DFT results

Within DFT-PBEsol, GaScInN3 (P2/m) is found to have a formation energy of -0.6 eV per atom.

Within revTPSS, In4Cu4BiSb3 (P-43m) (remark: doubtful: it includes the strain energy of another functional's geometry) is found to have a formation energy of 0.1 eV per atom.

Within DFT-HSE06, ordered Hf0.5Ti0.5B2 (No. 47) is found to have a formation energy of -1.1 eV per atom.

TaMo2CN2 (No. 8) was studied in DFT (LDA) (remark: doubtful: it includes the strain energy of another functional's geometry), where its formation energy equals -0.8 eV per atom.